crystal, theory, remark, Schottky barrier height for electrons [eV], Schottky barrier height for holes [eV]
Fm-3m CoSi2(110) on P4/nmm PrOBr(001), r²SCAN+rVV10 with HSE06 band edges, this method failed a lab check: a barrier's change between two metals on one substrate; 4f levels left out, 2.24, 3.14
Zr(0001) (P63/mmc) contact on SrHCl(001) (P4/nmm), r²SCAN+rVV10 with HSE06 band edges, this method failed a lab check: a barrier's change between two metals on one substrate, 1.30, 3.74